{"compound": "Pd2B(001) surface", "space_group": "Pnnm, no. 58", "system": "t_film = 6.2 Å", "method": "BEEF-vdW", "WF [eV]": 5.12}
{"compound": "Cd2Zn4S3Se3", "space_group": "Pmm2, no. 25", "system": "bismuth-for-selenium substitution (Bi_Se) (site 2 of 3), 1/6 substitution", "method": "PBEsol", "remark": "doubtful", "substitution energy E_sub [eV]": 2.68}
{"compound": "Ag7Cu", "space_group": "P4/mmm, no. 123", "method": "PBEsol", "N(E) within ~0.2 eV of E_F [states/eV per atom]": 0.266}
{"compound": "Ba2PdGe", "system": "thin film exposing the (11-20) face, ~9 Å thick, indexed on the ordered crystal's axes", "method": "r²SCAN", "N(E) within ~0.2 eV of E_F [states/eV per atom]": 0.793}
{"compound": "Fe3Pt2Ni7", "space_group": "P4/mmm, no. 123", "system": "neutral nickel vacancy (V_Ni) (next to 4 Fe, 6 Ni and 2 Pt), 48-atom cell, μ_i = μ_i(pure element)", "method": "PBEsol", "defect formation enthalpy ΔH_f [eV]": 1.79}
{"compound": "Hf4Zr2CN5", "space_group": "C2/m, no. 12", "method": "PBEsol", "remark": "without LO-TO splitting", "highest phonon wavenumber at q = 0 (without LO–TO splitting) [1/cm]": 625}
{"compound": "Sr2ScRuO6", "space_group": "R-3, no. 148", "system": "neutral lithium at an interstitial site (Li_i), 30-atom cell, μ_i = μ_i(pure element)", "method": "r²SCAN", "remark": "not the ground state", "defect formation enthalpy ΔH_f [eV]": -0.32}
{"compound": "ilmenite-type zinc metagermanate(10-11) surface", "system": "t_film = 4.1 Å", "method": "PBEsol", "electron affinity χ [eV]": 4.37}